Simulation summary

formula & space group & experiment & method & shear modulus [GPa] & tensile modulus [GPa] \\
\hline
Fe$_3$WO$_6$ & No. 206 & - & r²SCAN+U & 66 & 179 \\
copper(II) chloride (CuCl$_2$) & No. 88 & - & r²SCAN+U & 12 & 29 \\
Sr7Al2Cr2Ti4Si2O17 & I4/mmm & - & r2SCAN & 90 & 220 \\
Sr$_3$Tc$_4$O$_{12}$ & No. 229 & - & r2SCAN & 89 & 232 \\
Co$_3$Ni$_4$B$_3$ & No. 186 & - & r2SCAN & 92 & 242 \\
CuInCr4S8 & F-43m & - & r2SCAN & 41 & 107 \\
Bi2Sb & P-3m1 & - & r²SCAN+rVV10 & 20 & 50 \\
ZrMnAs$_2$ & No. 164 & - & r2SCAN & 15 & 43 \\
Co$_2$IrB & No. 62 & - & r2SCAN & 59 & 164 \\
YFe2Ge2 & I4/mmm & - & r2SCAN & 58 & 148 \\
FeGaN$_2$ & No. 156 & - & r2SCAN & 83 & 217 \\
K$_3$Tc$_2$O$_4$F$_3$ & No. 139 & - & r2SCAN & 47 & 122 \\
β-B2O3 & Cmc21 & B2O3 (amorphous, glass): shear modulus = 6.7 GPa (ultrasonic), Young's modulus = 17.4 GPa (ultrasonic) & r2SCAN & 171 & 386 \\
Zr$_2$VFe$_3$ & No. 194 & - & PBEsol & 61 & 165 \\
Mg$_4$(BH$_4$)(BO$_3$)$_2$F & No. 5 & - & r²SCAN+rVV10 & 14 & 40 \\
Au$_3$AlO$_4$ & No. 2 & - & r2SCAN & 45 & 121 \\